Simulation summary

DFT-r2SCAN gives an O atom (bonded to 1 In, 1 Ga and 1 Zn; 3.58 Å from the defect) at an O vacancy (charge 0; the missing O was bonded to 1 Ga and 2 Zn; nearest metals Ga at 1.4 Å, Zn at 1.6 Å, Zn at 2.4 Å, Zn at 3.2 Å and In at 3.5 Å) in low-density amorphous InGaZnO₄ (5.24 g/cm³) (remark: such values missed their lab check; a learned potential made the glass) a ¹⁷O QCC (C_Q) of 5.34 MHz and a quadrupolar asymmetry of 0.23.